monoclinic HgZn3Se2Te2 (space group Pm); BEEF-vdW (remark: doubtful: the gap is so narrow that the bands may be crossed or inverted); computed bandgap energy 0.0 eV
rhombohedral Li3NbS3Te (space group R3m), biaxially strained by +2% in the (0001) plane; HSE06; computed bandgap energy 3.1 eV